DFT results

r2SCAN gives MgZr₂In₂ (P4/mbm) a field gradient Vzz (Mg) of 0.46 ×10²¹ V/m², a field gradient's asymmetry (Mg) of 0.00, a quadrupole coupling size (Mg) of 2.23 MHz, a highest NQR line (Mg) of 0.669 MHz, a field gradient Vzz (Zr) of 6.28 ×10²¹ V/m² and a field gradient's asymmetry (Zr) of 0.51.

r2SCAN gives Ag2Mg(CO3)2 (C2/m) a field gradient Vzz (C) of 3.01 ×10²¹ V/m² and a field gradient's asymmetry (C) of 0.09.

r2SCAN predicts that Y₄RuIr₂ (R-3m) has a field gradient Vzz (Ru) of 0.59 ×10²¹ V/m², a field gradient's asymmetry (Ru) of 0.00, a quadrupole coupling size (Ru) of 6.57 MHz and a highest NQR line (Ru) of 1.97 MHz.

r2SCAN gives Ca₃SiN₃H (C2/c) a field gradient Vzz (Si) of 1.76 ×10²¹ V/m², a field gradient's asymmetry (Si) of 0.39, a field gradient Vzz (H) of -0.097 ×10²¹ V/m², a field gradient's asymmetry (H) of 0.88, a quadrupole coupling size (H) of 0.0067 MHz and a highest NQR line (H) of 0.0065 MHz.

r2SCAN predicts that Na₄(O₂)F₅ (C2/m) has a field gradient Vzz (O) of -15.9 ×10²¹ V/m², a field gradient's asymmetry (O) of 0.14, a quadrupole coupling size (O) of 9.83 MHz and a highest NQR line (O) of 2.94 MHz.

r2SCAN+U+rVV10 gives BaCoBr₄ (I4₁/amd) a field gradient Vzz (Ba) of -1.86 ×10²¹ V/m², a field gradient's asymmetry (Ba) of 0.00, a quadrupole coupling size (Ba) of 10.6 MHz, a highest NQR line (Ba) of 5.31 MHz, a field gradient Vzz (Co) of -1.70 ×10²¹ V/m² and a field gradient's asymmetry (Co) of 0.00.

r2SCAN predicts that CrPaO₅ (C2) has a field gradient Vzz (Cr) of 1.92 ×10²¹ V/m², a field gradient's asymmetry (Cr) of 0.85, a quadrupole coupling size (Cr) of 6.97 MHz and a highest NQR line (Cr) of 3.88 MHz.

r2SCAN gives Gd₃Ni₁₃B₂ (P6/mmm) a field gradient Vzz (B) of -0.60 ×10²¹ V/m², a field gradient's asymmetry (B) of 0.00, a quadrupole coupling size (B) of 0.585 MHz and a highest NQR line (B) of 0.293 MHz.

r2SCAN+rVV10 gives NaLiPb₂Br₆ (R3) a field gradient Vzz (Na) of 0.115 ×10²¹ V/m², a field gradient's asymmetry (Na) of 0.00, a quadrupole coupling size (Na) of 0.290 MHz, a highest NQR line (Na) of 0.145 MHz, a field gradient Vzz (Li) of 0.01 ×10²¹ V/m² and a field gradient's asymmetry (Li) of 0.00.

r2SCAN predicts that Fe2RhPt (P4/mmm) has a field gradient Vzz (Fe) of -0.83 ×10²¹ V/m², a field gradient's asymmetry (Fe) of 0.69, a field gradient Vzz (Rh) of 2.11 ×10²¹ V/m² and a field gradient's asymmetry (Rh) of 0.00.

r2SCAN predicts that Cr₄Mn₂Ga₃C₃ (C2/c) has a field gradient Vzz (Mn) of -0.81 ×10²¹ V/m², a field gradient's asymmetry (Mn) of 0.80, a quadrupole coupling size (Mn) of 6.48 MHz and a highest NQR line (Mn) of 1.77 MHz.

r2SCAN predicts that Y₄CuSe₂S (P2/m) has a field gradient Vzz (Cu) of -4.24 ×10²¹ V/m², a field gradient's asymmetry (Cu) of 0.93, a quadrupole coupling size (Cu) of 22.6 MHz, a highest NQR line (Cu) of 12.8 MHz, a field gradient Vzz (S) of -1.13 ×10²¹ V/m² and a field gradient's asymmetry (S) of 0.78.

r2SCAN+rVV10 predicts that WSe₄At (P-1) has a field gradient Vzz (W) of -9.74 ×10²¹ V/m², a field gradient's asymmetry (W) of 0.90, a field gradient Vzz (At) of 110 ×10²¹ V/m² and a field gradient's asymmetry (At) of 0.48.

r2SCAN gives WB₂ (R-3m) a field gradient Vzz (W) of -10.3 ×10²¹ V/m² and a field gradient's asymmetry (W) of 0.00.

r2SCAN predicts that Hf₂Zn₃Al (P6₃/mmc) has a field gradient Vzz (Hf) of 0.63 ×10²¹ V/m², a field gradient's asymmetry (Hf) of 0.00, a quadrupole coupling size (Hf) of 51.7 MHz, a highest NQR line (Hf) of 11.1 MHz, a field gradient Vzz (Zn) of 3.56 ×10²¹ V/m² and a field gradient's asymmetry (Zn) of 0.20.

r2SCAN gives Zr₂Pd₃Au₄ (C2/m) a field gradient Vzz (Zr) of -1.52 ×10²¹ V/m², a field gradient's asymmetry (Zr) of 0.36, a quadrupole coupling size (Zr) of 6.48 MHz and a highest NQR line (Zr) of 1.90 MHz.